Calculated properties

We ran PBEsol on CsScCdI6 (No. 149) and found that its volume is 46.6 Å^3/atom.

We ran evGW@r²SCAN on InB2AlN4 (No. 82) and found that its calculated band gap is 4.48 eV.

When Na2CdSiSe4 (No. 121) is calculated with PBEsol+D4 (remark: without LO-TO splitting), the highest optical phonon frequency at Γ is 398 cm^-1.

When GaB2NAs2 (No. 156) is calculated with HSE06, the calculated direct gap Eg,dir is 0.860 eV.

We ran HSE06 on SnGeSiN4 (No. 74) and found that its calculated band gap is 2.20 eV.

When Ti3Ru4Al (No. 166) is calculated with rev-vdW-DF2, the density of states within about 0.2 eV of the Fermi energy is 0.523 states/eV per atom.

We ran r²SCAN+D3(BJ)-ATM on YScCu2O2Se2 (No. 99) and found that its lowest zone-center optical phonon frequency (negative if imaginary) is 50.44 cm^-1, its mean high-frequency relative permittivity is 7.820 and its long-wavelength refractive index n∞ averaged over polarisation directions is 2.796.

When V3W5 (No. 229) (under biaxial strain of +1.5% in the (110) plane) is calculated with PBEsol (remark: without LO-TO splitting), the highest optical phonon frequency at Γ is 301 cm^-1.

When MgZrRu4 (No. 216) (under biaxial strain of +1% in the (001) plane) is calculated with r2SCAN (remark: without LO-TO splitting), the highest optical phonon frequency at Γ is 308 cm^-1.

When Nb2ReZn (No. 123) is calculated with r²SCAN+rVV10, the density of states within about 0.2 eV of the Fermi energy is 0.628 states/eV per atom and the average electron speed at the Fermi level is 3.948 10⁵ m/s.

We ran HSE06 on V3Ni2 (No. 139) and found that its density of states within about 0.2 eV of the Fermi energy is 0.630 states/eV per atom.

When ScPdCuSn (No. 216) is calculated with HSE12s+SOC, the calculated band gap is 0.00 eV.